Computed values

Calculations on InGaAl2O6 [Cm] with DFT-LDA (remark: doubtful: the cell and its end members may not have kept one structure) yield a ΔH_mix relative to GaAlO3 (Cm) and InAlO3 (Cm) of -20.91 meV atom⁻¹.